F at the fcc Cu Σ17(410)[001] symmetric tilt grain boundary, A = 0.79 nm² per solute
functional: RPBE
remark: only its sign in r2SCAN was checked against measurements
effect of solute on work of separation, per solute atom, Rice-Wang (positive = cohesion-enhancing, negative = embrittling), ground-state solute site on either fracture surface: -1.62 eV